amorphous HfO₂ with 6.7 OH per 100 Å² of surface, reaction O-H* + HfI4 → O-HfI3* + HI at a full inhibitor layer of ethanol (bound by EtOH + OH* → C2H5O* + H2O; 5.9 per nm²), less one molecule per cell,, 1.19 nm² cell | rev-vdW-DF2//r2SCAN+rVV10 (remark: not checked against measurements; one patch of a glass that a learned potential made) | reaction energy including product desorption, relative to the separated reactants: 0.72 eV
bare amorphous Al2O3, ligand transfer O* + NbF5 → O-NbF4* + F*, which hands F to a top Al atom (originally bonded to 3 O), 1.11 nm² cell | HSE06-D3(BJ)//r2SCAN+rVV10 (remark: not checked against measurements; one patch of a glass that a learned potential made) | reaction energy relative to the separated reactants: -2.66 eV | reaction energy ΔE = E(product) − E(separated reactants), most favorable site found: -3.31 eV
Mo(N(CH₃)₂)(NH₃)* → Mo(NH₃)* + N(CH₃)₂* on the Mo/N-terminated β-Mo₂N(001) surface | RPBE//rev-vdW-DF2 (remark: this method puts whole depositions too far uphill) | reaction energy with each species adsorbed separately: 0.50 eV
the reaction CH2C(CH)OH* → CH2C(CH)O* + H* on Ru(10-11) | rev-vdW-DF2 (remark: not checked against measurements) | reaction energy with each species adsorbed separately: -0.46 eV
the reaction Si2H6* → SiH3SiH2* + H* on Mo/Si-terminated tetragonal MoSi2(110) | rev-vdW-DF2 (remark: not checked against measurements; an adsorbate has partly split) | reaction energy with each species adsorbed separately: -0.30 eV
CH₂NHC(a) → CHNHC(a) + H(a) on the Ni(111) facet | RPBE//rev-vdW-DF2 (remark: not checked against measurements) | reaction energy with each species adsorbed separately: 0.25 eV
the reaction H2* + Br* → HBr* + H* on Mo(110) | optB88-vdW//rev-vdW-DF2 (remark: not checked against measurements) | reaction energy with each species adsorbed separately: 1.57 eV
the reaction Ti(CH3C(CH2)CH3)Cl3* → TiCl3* + CH3C(CH2)CH3* on Al-terminated γ-TiAl(110) | RPBE//rev-vdW-DF2 (remark: this method puts whole depositions too far uphill; may include the slab's own magnetism) | reaction energy with each species adsorbed separately: -0.50 eV
Ag(111) with 0.9 Br per nm² on its terrace, etch step *AgBr + *Br → AgBr2(g) (the Ag is an adatom, and takes Br from the terrace), 1.15 nm² cell | rev-vdW-DF2//r2SCAN+rVV10 (remark: not checked against measurements; its electronic state is in doubt; the open-shell product is less sure) | reaction energy with the separated products as the final state: 3.07 eV | energy of the desorbed gaseous product relative to its adsorbed state: 3.07 eV | desorption energy of the gaseous product from its lowest adsorbed form found: 3.20 eV
reaction Ti(N(CH3)2)(NH3)(Cp)* → Ti(HN(CH3)2)(NH2)(Cp)* on N/Ti-terminated TiN(100) | rev-vdW-DF2 (remark: this method puts whole depositions too far uphill) | reaction energy with each species adsorbed separately: -0.01 eV
splitting of CHOH* into co-products CH* and OH* on the (211) face of rhodium | rev-vdW-DF2 (remark: not checked against measurements) | reaction energy with each species adsorbed separately: -0.80 eV
step Ta(C₂H₅)(CH₃)₃Cl* + H* → Ta(CH₃)₃Cl* + C₂H₆* on Al₃Ta(110) with Al termination | r2SCAN+rVV10//rev-vdW-DF2 (remark: this method puts whole depositions too far uphill) | reaction energy with each species adsorbed separately: -1.48 eV
vitreous HfSiO₄, reaction Hf-O + H2O → Hf-OH + H-O of one molecule with one Hf-O bond, at one 2.07 Å bond picked as typical, with the attacked Hf bonded to 6 O, and the leaving O to 3 Hf at angles of 98° and 138° to the bond | rev-vdW-DF2 on r2SCAN+rVV10 geometries (remark: the same calculation in r2SCAN+rVV10 missed its lab check on reaction energies; a learned potential made the glass; other bonds change too; the search is unsure in glasses with a metal; the attacked bond doesn't fully break) | E(product) − E(empty glass) − E(free molecule): -0.01 eV
surface reaction SiF₂N(CH₃)₂* → SiFN(CH₃)₂* + F* on the Si-terminated MnP-type RhSi(011) surface (axes b < a < c) | optB88-vdW//rev-vdW-DF2 (remark: not checked against measurements) | reaction energy with each species adsorbed separately: -0.08 eV
surface decomposition of SiBrCl₃* to SiBrCl₂* + Cl* on the Si termination of NbSi₂(101̄2) | rev-vdW-DF2 (remark: not checked against measurements) | reaction energy with each species adsorbed separately: -1.32 eV
splitting of CH₂CCH* into co-products CH₂C* and CH* on the (111) face of copper | RPBE//rev-vdW-DF2 (remark: not checked against measurements) | reaction energy with each species adsorbed separately: 1.26 eV
the reaction Ta(NH)I2* → Ta(HI)NI* on N-terminated ε-TaN(10-11) | optB88-vdW//rev-vdW-DF2 (remark: this method puts whole depositions too far uphill) | reaction energy with each species adsorbed separately: 1.99 eV
reaction Ni(Me-amd)2* → Ni(CH3NC(CH3)NCH2)(Me-amd)* + H* on Al/Ni-terminated NiAl(110), Me-amd: N,N'-dimethylacetamidinate | rev-vdW-DF2 (remark: this method puts whole depositions too far uphill) | reaction energy with each species adsorbed separately: 0.32 eV
otherwise H-saturated Si(001)(2×1), reaction BH3(g) → BH2* + H* (dissociative adsorption) at the two atoms of one dimer (bare Si and bare Si), 2.36 nm² cell | rev-vdW-DF2//r2SCAN+rVV10 (remark: not checked against measurements) | reaction energy from separated reactants to product: -2.09 eV
clean C54-TiSi₂(001) surface, reaction Ru(dmpd)2 → Ru(dmpd)* + dmpd* (with further changes of bonds; Ru(dmpd)2 = bis(2,4-dimethylpentadienyl)ruthenium), 1.57 nm² cell | rev-vdW-DF2//r2SCAN+rVV10 (remark: not checked against measurements; other bonds change too; the slab has a lower form) | adsorbed-product state energy with respect to the isolated reactants (with annealing of the surface): -3.29 eV
CH₃OH* → CH₃* + OH* on the Ni/Si-terminated NiSi(010) surface (b < a < c) | optB88-vdW//rev-vdW-DF2 (remark: not checked against measurements) | reaction energy with each species adsorbed separately: -1.78 eV
H-covered Si(001)-(2×1) with unrebonded SB step edges, apart from the reacting sites, reaction CH3* + H* → CH4(g) (recombinative desorption) at two neighbouring atoms of a step's edge (Ge-CH3 and Ge-H), 4.73 nm² cell | rev-vdW-DF2//r2SCAN+rVV10 (remark: not checked against measurements; a state with two lone dangling bonds may have a lower, spin-polarized form; its electronic state is in doubt) | energy change of reaction, final state = separated products: 1.20 eV | reaction energy, final state = products on the surface before desorption: 1.06 eV | energy needed to release the adsorbed product into the gas phase: 0.14 eV
dissociation of adsorbed Al(Me-amd)(C₂H₅)₂ into adsorbed Al(C₂H₅)₂ and adsorbed Me-amd on the Al/Co-terminated (110) surface of CoAl, Me-amd: N,N'-dimethylacetamidinate | optB88-vdW//rev-vdW-DF2 (remark: this method puts whole depositions too far uphill) | reaction energy with each species adsorbed separately: -0.05 eV
Al(N(CH₃)₂)(Cp)_ads → Al(Cp)_ads + N(CH₃)₂_ads on IrAl(110) (Al/Ir termination, Cp = cyclopentadienyl) | optB88-vdW//rev-vdW-DF2 (remark: this method puts whole depositions too far uphill) | reaction energy with each species adsorbed separately: 0.29 eV
decomposition of chemisorbed or physisorbed CH₂CCCCH₂ to surface-bound CH₂CCCCH and H on Co/Si-terminated CoSi₂(110) | RPBE//rev-vdW-DF2 (remark: not checked against measurements) | reaction energy with each species adsorbed separately: 0.29 eV
step H₂O* + Cl* → HCl* + OH* on Mo₃Si(110) with Si termination | optB88-vdW//rev-vdW-DF2 (remark: not checked against measurements) | reaction energy with each species adsorbed separately: 0.56 eV
the reaction RhCl(PF3)2* + Al* → Rh(PF3)2* + AlCl* on Al/Rh-terminated RhAl(110) | rev-vdW-DF2 (remark: this method puts whole depositions too far uphill) | reaction energy with each species adsorbed separately: -1.63 eV
reaction Ru(OH)* → Ru* + OH* on Ru/Si-terminated CsCl-type RuSi(110) | r2SCAN+rVV10//rev-vdW-DF2 (remark: this method puts whole depositions too far uphill) | reaction energy with each species adsorbed separately: 0.28 eV
reaction ZrCl* → Zr* + Cl* on Si-terminated ZrSi2(021) (axes c < a < b) | r2SCAN+rVV10//rev-vdW-DF2 (remark: this method puts whole depositions too far uphill) | reaction energy with each species adsorbed separately: 0.66 eV
uncovered AlN (101̄0) crystal face, etch step *AlCl + HCl(g) → *AlCl-Cl + H (on 1 N) (HCl splitting its H-Cl bond; once the site has reacted with 1 HCl), 0.93 nm² cell | HSE06-D3(BJ)//r2SCAN+rVV10 (remark: not checked against measurements; other bonds change too; the product isn't quite the equation's) | product energy relative to the separated reactants: -2.97 eV
surface decomposition of SiCl₃F* to SiCl₃* + F* on the Si termination of TaSi₂(101̄2) | RPBE//rev-vdW-DF2 (remark: not checked against measurements) | reaction energy with each species adsorbed separately: -0.20 eV
reaction (EtCp)* → cyclo[C(CHCH3)CHCHCHCH]* + H* on Al-terminated RuAl(100) | r2SCAN+rVV10//rev-vdW-DF2 (remark: not checked against measurements) | reaction energy with each species adsorbed separately: -0.14 eV